Simulation summary

With DFT (LDA), we obtain for LiCaAlF6 in P-31c (remark: doubtful) a directional harmonic mean hole mass ⟨1/m_h*⟩⁻¹ of 7.274 mₑ. With DFT (LDA), we obtain for Mo2SeTe3 in P3m1 (+0.75% equibiaxial strain in (0001)) a directional harmonic mean hole mass ⟨1/m_h*⟩⁻¹ of 1.543 mₑ. With mBJ, we obtain for Hf2GeSiO8 in Cmm2 a directional harmonic mean hole mass ⟨1/m_h*⟩⁻¹ of 2.422 mₑ. Calculations on Pb2SnTiO6 in R3m (-1.6% axial strain in the [0001] direction) with DFT (LDA) yield a directional harmonic mean hole mass ⟨1/m_h*⟩⁻¹ of 0.797 mₑ. With PW91, we obtain for InGa2AlAs4 in P-4m2 (ε = -3.6% along [100], all other strain components zero) (remark: doubtful: the gap is so narrow that the bands may be inverted) a directional harmonic mean hole mass ⟨1/m_h*⟩⁻¹ of 0.055 mₑ. With rev-vdW-DF2, we obtain for Pb4SSe2Te in Pmm2 (-1.5% biaxial strain in the (001) plane) (remark: doubtful: the gap is so narrow that the bands may be inverted) a directional harmonic mean hole mass ⟨1/m_h*⟩⁻¹ of 0.173 mₑ. Calculations on GeZrO4 in Pban (constrained to the HfZrO4 lattice) with DFT-PBE (remark: doubtful) yield a directional harmonic mean hole mass ⟨1/m_h*⟩⁻¹ of 1.389 mₑ. Calculations on CaAl2TiO6 in R32 with DFT-PBE (remark: doubtful) yield a directional harmonic mean hole mass ⟨1/m_h*⟩⁻¹ of 1.021 mₑ. With DFT (LDA), we obtain for Al3InN4 in Pm-3m (at 6 GPa) (remark: doubtful) a directional harmonic mean hole mass ⟨1/m_h*⟩⁻¹ of 0.404 mₑ. With DFT (r2SCAN), we obtain for Ga2AlN3 in Imm2 a directional harmonic mean hole mass ⟨1/m_h*⟩⁻¹ of 0.496 mₑ. Calculations on SrPbAsBr in Pmm2 with GLLB-SC yield a directional harmonic mean hole mass ⟨1/m_h*⟩⁻¹ of 0.957 mₑ. Calculations on Pb2HfTiO6 in Amm2 with DFT-PBE yield a directional harmonic mean hole mass ⟨1/m_h*⟩⁻¹ of 0.578 mₑ. With rSCAN, we obtain for Cu2InGaO4 in P-3m1 (remark: doubtful) a directional harmonic mean hole mass ⟨1/m_h*⟩⁻¹ of 3.123 mₑ. With DFT (r2SCAN), we obtain for NaBiZr2O6 in R3 a directional harmonic mean hole mass ⟨1/m_h*⟩⁻¹ of 3.543 mₑ. With DFT (LDA), we obtain for TiSiC2 in P3m1 a directional harmonic mean hole mass ⟨1/m_h*⟩⁻¹ of 0.300 mₑ. Calculations on clinoenstatite-type magnesium metagermanate (constrained to the MgSiO3 lattice) with DFT-PBE yield a directional harmonic mean hole mass ⟨1/m_h*⟩⁻¹ of 3.528 mₑ.